At the harmonic transition-state theory on RPBE//rev-vdW-DF2 level, the reaction Rh(CH2CHCH2)(CO)2* → Rh(CH2CCH2)(CO)2* + H* on Si-terminated MnP-type RhSi(011) (axes b < a < c) precovered with 3.8 N(CH3)2 per nm² (supercell area of 1.58 nm²) (remark: the barrier may be too low, as DFT didn't follow the whole path; may be too fast, as any rise to the separated fragments isn't counted; the reactant is unbound in this method, so this means little) shows a log10 of the forward rate constant in s⁻¹ (200 °C) of -1.6, a log10 of the forward rate constant in s⁻¹ (300 °C) of 1.1 and a log10 of the forward rate constant in s⁻¹ (400 °C) of 3.0.
According to r2SCAN on r2SCAN+rVV10 geometries, a Cl atom (bonded to Ti, and to Ge of the surface) of intact adsorbed TiCl4 on bare Ge(100) slab with p(2×2) dimer buckling (at a coverage of 0.78/nm²) has a Bader charge of Cl (ground state) of -0.59 e, a Bader charge of Cl (with the core hole, counting its charge) of 0.01 e and an adsorbate's gain of Bader electrons with the core hole (which overstates the charge transfer) of 0.36.
At the r2SCAN+rVV10 level, the NH2 molecule adsorbed on the bare (001) facet of W2N in the tetragonal β-Mo2N structure (coverage 0.68 × 10¹⁴ cm⁻², molecular state) (remark: the surface is metastable, as it has a lower form) shows a net Bader charge on the adsorbate of -0.53 e, a work function change on adsorption of -0.17 eV and a magnitude of the adsorbate's Hirshfeld spin moment of 0.00 μB.
At the PBEsol ΔSCF on r2SCAN+rVV10 geometries level, a Cl atom (in Cl3Nb; bonded to Nb, and to Si of the surface; one of 2 alike) of reacted NbCl5 (split into Cl3Nb (on Co and Si) and 2 × Cl (on Si)) on (111)-oriented CoSi2 with a bare surface ending in the atomic planes Si, Co, Si (at a coverage of 0.91/nm²) (remark: not checked against measurements; other products may be lower) shows a core-level Cl 2p3/2 binding-energy shift (relative to Cl bonded to Nb in gaseous NbCl5, a mean over 5 such atoms, after adding the adsorbate-free surface's work function) of -2.07 eV.
At the HSE06 level, a N substitutional on O complexed with an Y substitutional on Zr in monoclinic ZrO2 (charge +1, spin 1/2, on the O site with 3 Zr at a mean 2.09 Å, about C1 symmetry, nucleus: N with 1 O at 1.38 Å, 2 Zr at 2.17 to 2.28 Å and 1 Y at 3.02 Å, part of the defect and with the most spin) shows a net p spin on the atom (in its PAW sphere) of 0.517 electrons.
At the r2SCAN with half a core hole level, an O atom (neighbours Zn at 1.98 Å (which has 4 O), In at 2.11 Å (5 O), In at 2.11 Å (6 O)) in amorphous In-Ga-Zn oxide (In:Ga:Zn = 2:3:1) (defect-free, quenched sample 8, 1 eV broadening, energy scale calibrated to ZnO's measured peak) (remark: such values missed their lab check; a learned potential made the glass) shows an onset of the O K-edge absorption (where the cross-section reaches 0.25 Mb) of 531.05 eV, a centroid of the O K-edge absorption (over 528 to 548 eV) of 538.27 eV, a peak energy of the O K-edge absorption (1st of 5 peaks) of 532.5 eV, a peak energy of the O K-edge absorption (2nd of 5 peaks) of 535.8 eV, a peak energy of the O K-edge absorption (3rd of 5 peaks) of 537.5 eV and a peak energy of the O K-edge absorption (4th of 5 peaks) of 540.1 eV.
At the r²SCAN level, an O atom (bonded to 2 Ga and 1 Zn; 3.55 Å from the defect) at interstitial H (charge +1; as a hydroxyl; nearest metals Ga at 2.3 Å, Zn at 2.4 Å, Zn at 2.5 Å, Zn at 2.7 Å and Ga at 2.9 Å) in amorphous In-Ga-Zn-O (In:Ga:Zn = 1:3:2) (remark: not checked against measurements; a learned potential made the glass; includes a lasting rearrangement of the glass; without the cell's charged background, about 0.2 eV higher per unit of positive charge; with the core hole its sign may differ) shows an initial-state O 1s binding-energy shift (relative to its element's mean in the defect-free film) of 0.99 eV and an initial-state O 1s binding-energy shift (relative to the same atom without the defect) of 0.14 eV.
According to RPBE//rev-vdW-DF2, AlH2Br* → AlH2* + Br* on D0₂₃-ZrAl3(110), Al-terminated has an activation barrier from the adsorbed reactant of 0.28 eV and an energy of the transition state relative to the gas-phase reactant of -1.44 eV.
According to HSE06 on r2SCAN geometries, the nearest metal to an H on metal at an O vacancy holding one H (charge -1; with two electrons trapped on metals) in amorphous In-Ga-Zn oxide (In:Ga:Zn = 1:1:4) (remark: such values missed their lab check; a learned potential made the glass; most sites may ionize in a larger cell; some sites include a lasting rearrangement of the glass; most sites are probably less stable than at charge +1) has a size of the quadrupole coupling C_Q of ⁶⁷Zn (mean over 16 sites where that is Zn) of 23.4 MHz, a size of the quadrupole coupling C_Q of ⁶⁷Zn (lowest of 16 sites where that is Zn) of 7.0 MHz, a size of the quadrupole coupling C_Q of ⁶⁷Zn (highest of 16 sites where that is Zn) of 51.1 MHz, a scatter (1σ) of the size of the quadrupole coupling C_Q of ⁶⁷Zn (over 16 sites where that is Zn) of 10.6 MHz, a size of the quadrupole coupling C_Q of ⁶⁷Zn (mean over the 3 sites where it's bonded to 2 O and 1 H) of 36.5 MHz and a size of the quadrupole coupling C_Q of ⁶⁷Zn (mean over the 12 sites where it's bonded to 3 O and 1 H) of 20.6 MHz.
According to optB88-vdW on rev-vdW-DF2 geometries, an ordered monolayer of the carboxylic acid C8H8O2 (R-COOH → RCOO* + H*, R = benzyl, H* on a surface anion) on bare AlN(10-10) (3.24 molecules per nm², 1 per cell) (remark: this kind of calculation missed its lab check; such changes were mostly too negative) has a change in work function on coating (the step in the vacuum level, with no band bending) of -1.35 eV.
At the r²SCAN level, tetragonal IrO2 (P42/mnm) (rutile-type, [001] shear of (110) planes, otherwise stress-free) shows a shear modulus (at small strain) of 117 GPa.
At the HSE06 ΔSCF on r2SCAN+rVV10 geometries level, a C atom (bonded to 3 H and Si; one of 3 alike) of intact adsorbed SiMe3(OH) on amorphous HfO2 surface with OH at an areal density of 6.7 nm⁻² (at a coverage of 0.84/nm²) (remark: its lab check passed, but had no case like this; one small patch, and a learned potential made the glass) shows a core-level C 1s binding energy (from the vacuum level of the adsorbate-free surface, calibrated to one measured line) of 288.89 eV.
According to TASK on r2SCAN geometries, cubic SrTiO3:Cl (Pm-3m) with Cl_O on 1.23% of O sites, 6.2×10²⁰ cm⁻³ (neutral dopants on a regular lattice, r2SCAN cell of the dopant-free crystal, SOC off) (remark: the same calculation in HSE06 missed its lab check; forms that distort the whole host were lower) has a computed change in the band gap on doping (between the host-like band edges) of 0.067 eV.
According to HSE06-D3(BJ)//r2SCAN+rVV10 with a CCSD(T) cluster correction, the reaction O-Ge(OEt)3* + NH3 → O-Ge(NH2)(OEt)2* + EtOH (co-reactant's ligand exchange; following O-H* + Ge(OEt)4 → O-Ge(OEt)3* + EtOH; the grafted Ge is bonded to one O of the surface) on (101) face of α-cristobalite (SiO2) bearing 4.9 single silanols (≡Si–OH) per square nanometre (cell area 1.63 nm²) (remark: not checked against measurements) has an adsorption energy before reaction (negative if bound) of -0.73 eV, a reaction energy (from the separated reactants to the separated products) of 0.55 eV, a reaction energy (from the separated reactants to the adsorbed products, before desorption) of -0.28 eV and a desorption energy of the gaseous product of 0.83 eV.
According to transition-state theory on RPBE with r2SCAN+rVV10's prefactor, one Cu atom adsorbed on the Al(111) slab with an applied equibiaxial tensile strain of 3% (remark: not checked against measurements; only a scale, as the barrier is under 3 kT) has a rate per path of hopping in the easiest direction (25 °C) of 7.5e+11 s⁻¹, a rate per path of hopping in the easiest direction (100 °C) of 9.7e+11 s⁻¹, a rate per path of hopping in the easiest direction (250 °C) of 1.3e+12 s⁻¹ and a rate per path of hopping in the easiest direction (400 °C) of 1.5e+12 s⁻¹.
According to r2SCAN+rVV10, a shorted capacitor of wurtzite Al0.67Sc0.33N (0001) on Mo(110) and under Ti-ended TiN(111) (8 cation planes thick, ordered alloy with zigzag chains of the rarer cation, bcc Mo and rock-salt TiN strained to fit the film, abrupt single-domain model, polarized toward the top interface) (remark: not checked against measurements; the top electrode is strained by up to 5.6%) has an out-of-plane electric field in the film (negative if it opposes the polarization) of 3.9 MV/cm.
At the HSE06 level, a Cr substitutional on Al in monoclinic Al7BN8 (Cm) (ordered alloy, Wyckoff 4b, NN: 4 N, d_avg = 1.90 Å, Δμi = 0 vs. pure elements) (remark: a hybrid suits this metal reservoir poorly; not checked against measurements) shows a formation energy with Fermi level in mid gap of 2.73 eV, a most stable charge with Fermi level in mid gap of 0.00 e, a formation energy with Fermi level at valence band top (charge +3) of -0.66 eV, a formation energy with Fermi level at valence band top (charge +2) of -0.42 eV, a formation energy with Fermi level at valence band top (charge +1) of 0.33 eV and a formation energy with Fermi level at valence band top (charge 0) of 2.73 eV.
At the r2SCAN with a full core hole level, an O atom (of a hydroxyl; neighbours Zn at 2.06 Å (which has 4 O), In at 2.20 Å (6 O), In at 2.32 Å (6 O); H at 0.983 Å; 0.98 Å from the defect) at interstitial H (charge +1; as a hydroxyl; nearest metals Zn at 2.4 Å, Ga at 2.4 Å, In at 2.6 Å, In at 2.6 Å and In at 2.7 Å) in amorphous In-Ga-Zn oxide (In:Ga:Zn = 1:2:1) (1 eV broadening, energy scale calibrated to ZnO's measured peak) (remark: such values missed their lab check; a learned potential made the glass) shows an onset of the O K-edge absorption (where the cross-section reaches 0.25 Mb) of 533.86 eV, a centroid of the O K-edge absorption (over 528 to 548 eV) of 539.04 eV, a peak energy of the O K-edge absorption (1st of 2 peaks) of 536.3 eV and a peak energy of the O K-edge absorption (2nd of 2 peaks) of 538.5 eV.
According to PBEsol ΔSCF on r2SCAN+rVV10 geometries, a Ti atom (bonded to 4 O, and to O of the surface) of intact adsorbed Ti(OiPr)4 on amorphous Al2O3 surface with OH at an areal density of 7.2 nm⁻² (at a coverage of 0.45/nm²) (remark: not checked against measurements; one small patch, and a learned potential made the glass; the surface is metastable, as it has a lower form; a bond of the surface opens; less sure, as electrons probably drifted into a level that the hole pulls down; less sure for a transition metal in a compound) has a core-level Ti 2p3/2 binding-energy shift (relative to Ti bonded to 4 O in gaseous Ti(OiPr)4) of 0.74 eV.
According to optB86b-vdW on r2SCAN geometries, Sc diffusing by the vacancy mechanism in cubic RuTi (Pm-3m) (begun from Sc on an Ru site and an Ru vacancy, lowest pair configuration with Sc relocated to an Ti site) (remark: the same calculation in r2SCAN missed its lab check; a structure wasn't relaxed in its final electronic state; may not be converged with the cell's size; an upper bound) has an activation energy of diffusion at a fixed vacancy concentration of 3.71 eV.
According to HSE06 on r2SCAN geometries, an O atom (bonded to 3 In; 3.19 Å from the defect) at interstitial H (charge -1; as a hydroxyl; nearest metals Ga at 2.4 Å, In at 2.8 Å, Zn at 2.9 Å, Zn at 3.0 Å and Ga at 3.6 Å) in amorphous In-Ga-Zn-O (In:Ga:Zn = 3:2:1) (remark: such values missed their lab check; a learned potential made the glass; it may ionize in a larger cell; metals trap two of the electrons, and in HSE06 such forms are almost never as stable as charge +1; includes a lasting rearrangement of the glass) has a quadrupole coupling C_Q of ¹⁷O of 5.60 MHz.
At the r2SCAN+rVV10 level, (Be, Ti) co-doped layered hexagonal AlN with 4.17% Be and 4.17% Ti on the cation sites, layers held flat (fully relaxed, single Al44Be2Ti2N48 SQS) shows an effective coordination number of Al of 4.7, a mean bond length of Al of 1.942 Å, an effective coordination number of Be of 3.8, a mean bond length of Be of 1.861 Å, an effective coordination number of Ti of 4.7 and a mean bond length of Ti of 1.965 Å.
At the RPBE level, diffusion of the pair of substitutional Cl and a vacancy on Ti sites along the (011) twin boundary in C54 TiSi2 (axes labelled shortest to longest as a, b, c) (remark: not checked against measurements; the defect's lowest form includes an antisite, and might come apart; a path might leave an antisite behind) shows a migration barrier (along [100]) of 3.45 eV, a migration barrier in the easiest direction minus the bulk's of -0.53 eV and a migration barrier in the easiest direction minus the bulk's, plus the segregation energy of -1.32 eV.
At the HSE06 ΔSCF level, an O atom (bonded to 1 Zn at 1.99 Å and 3 In at 2.15 to 2.22 Å; 3.2 Å from the defect's centre; 3.0 Å into the amorphous InGaZnO4 from the interface) at an O vacancy with added N (charge +1; 0.1 Å into the amorphous InGaZnO4 from the interface) in a stack of a-Al2O3/a-InGaZnO4 stack (remark: atoms' shifts narrowly missed their lab check; one small model of the interface; includes a wider rearrangement of the stack) shows a core-level O 1s binding-energy shift (relative to the same atom without the defect) of 0.14 eV.